{"formula": "CsLaSTe", "sg": "R3m", "xc": "hybrid DFT (HSE06)", "volume [Å³/atom]": 37.7}